Sr7HfN6 (space group Pbcn) by r2SCAN => volume 20.1 Å³/atom
Hf3C2 (space group C2/m), slab: large by r2SCAN => adsorption energy of F by r2SCAN -2.766 eV
trigonal MnGe2I6 (space group P-31m, No. 162) by r²SCAN+rVV10 => bulk modulus 18 GPa
MgSnP2 (space group I-42d) by HSE06 => calculated least direct gap 2.15 eV, calculated band gap with spin-orbit coupling 2.14 eV
cubic Sr5Nb8O24 (space group Pm-3m, No. 221) by r2SCAN => net magnetic moment 0.00 μB/atom
triclinic YPSe4 (space group P-1, No. 2) by optB86b-vdW => volume 26.6 Å³/atom
rhombohedral BaSr2PbF8 (space group R-3m, No. 166), (10-17)-oriented surface by r2SCAN => surface energy 0.41 J/m2
orthorhombic ZrTi2S (space group Cmcm, No. 63), (041)-oriented surface by r2SCAN => surface energy 1.97 J/m2
monoclinic SrNi7Al16O32 (space group C2, No. 5) by r²SCAN+U => formation energy -2.78 eV/atom
LuBi15O24 (space group P1) by r²SCANh => volume 17.4 Å³/atom
Li5TaO5 (space group C2/m) by r²SCAN, without spin-orbit coupling, over all directions => mean electron effective mass 1.20 m_e
triclinic NaNd(SO4)2 (space group P-1, No. 2) by r2SCAN => density 3.89 g/cm³, energy above competing phases -29 meV/atom; vs lab value: density = 3.88 g/cm³ (X-ray density)